Calculated properties

MgHgO2 (R-3m) | DFT-HSE06 | complexity factor of the electrons in HSE06: 9.2 | electron mass in HSE06, in the lightest direction: 0.33 mₑ | electron mass in HSE06, in the heaviest direction: 1.48 mₑ | assured complexity factor of the electrons in HSE06: 9.2 | assured density-of-states mass of the electrons in HSE06: 1.94 mₑ | least vertical distance from the electrons' band to the next, near its edge, in HSE06, up to 5 eV: 3.38 eV
RhNbSi (Pnma, No. 62), (001) slab | r²SCAN+rVV10 | surface energy: 3.23 J/m²
Cu4Y4K2Se9 (C2/m, No. 12) | DFT-HSE06 | calculated band gap: 1.53 eV
SnPb (F-43m, No. 216), (311) slab | r²SCAN+rVV10 | surface energy: 0.60 J/m²
ZnXe7I8F56 (C2/m, No. 12), (001) slab | r²SCAN+rVV10 | surface energy: 0.18 J/m²
GaIn3P4 (P-43m, No. 215), point defect Mg_In | the study of a defect (r²SCAN, against HSE06's band edges) | defect's formation energy in mid-gap, under the growth that favours it: 0.47 eV
TaTi2Si2 (P4/mbm, No. 127) | DFT-r2SCAN | calculated band gap: 0.00 eV
Zn8Cd7HgSe8S8 (P1, No. 1) | G0W0 with spin-orbit coupling | calculated band gap: 1.67 eV
Ta16Sc15BiO64 (C2, No. 5) | DFT-HSE06 | calculated band gap: 4.71 eV
WSn8Al15O32 (P1, No. 1) | DFT-r2SCAN | volume: 14.4 Å³ per atom
Zr15N16 (P-1) | DFT-r2SCAN | shear modulus: 156 GPa | Young's modulus: 387 GPa
RuMgSb (F-43m, No. 216) | r²SCAN+rVV10 | bulk modulus: 114 GPa